Calculated properties

At the r2SCAN+D4 level, triclinic TeF5 (space group P1, #1) shows a ρ of 3.87 g/cm3 and an energy above the convex hull of competing phases of 45 meV/atom. According to rev-vdW-DF2, monoclinic AlICl4 (space group C2, #5) has a ρ of 2.62 g/cm3 and an energy above the convex hull of competing phases of 73 meV/atom. According to DFT (r2SCAN), CaCd2 (space group Imma) has a ρ of 5.62 g/cm3, an energy above the convex hull of competing phases of -41 meV/atom, an E_coh of 1.78 eV/atom and a total DOS at the Fermi energy of 0.55 per eV per atom. At the DFT (r2SCAN) level, monoclinic PaSbO4 (space group Cm, #8) shows a ρ of 8.37 g/cm3 and an E_coh of 6.12 eV/atom.